First-principles data

crystal	symmetry	case	expt.	functional	remark	result
Al2GeS	#122	-	-	PET-OMat-S (machine-learned potential)	-	Voigt–Reuss–Hill shear modulus 33.88 GPa; VRH Young's modulus 85.74 GPa; elastic stiffness c11 89.91 GPa; elastic stiffness c12 49.07 GPa; elastic stiffness c13 43.37 GPa; elastic stiffness c33 96.67 GPa
intermetallic NbVMo3	#63	(0 0 1)-oriented surface, thickness t = 6.6 Å	-	r²SCAN	-	electronic density of states near the Fermi level (within about 0.2 eV) 1.031 states/eV per atom
SnBiSe3 (tin bismuth selenide)	#148	-	-	optB88-vdW	-	volume 30.5 Å³/atom
Rb3PtH5 (rubidium platinum hydride)	#127	Au-on-Pt substitution (Au_{Pt}), site fraction 1/4	-	LDA	doubtful: the moment doesn't fit the electron count, so bands are partly filled on this k-mesh	cell spin magnetic moment 0.875 μB; max. atomic spin moment ms 0.052 μB
Ga3Al2Sb5	C2	-	Al0.4Ga0.6Sb (alloy, F-43m): band gap = 1.16 eV (300 K, cast ingot, p-type 8.6e17 to 2.8e18 cm-3, optical)	HISS	-	theoretical E_gap 1.60 eV
ordered AgTe0.5S0.5	#36	neutral Ag vacancy (V_{Ag}) (next to 2 S), 32-atom cell, chemical potentials of the pure elements	-	HSE	doubtful: it includes the strain energy of another functional's geometry	ΔEf 0.28 eV
NiTa2O6 (nickel tantalate)	#136	(0 0 1)-oriented surface, thickness t = 18.0 Å	-	EV93	-	CBM depth below vacuum 5.29 eV
IrF3 (iridium(III) fluoride)	#167	-	-	HSEsol	-	theoretical E_gap 3.11 eV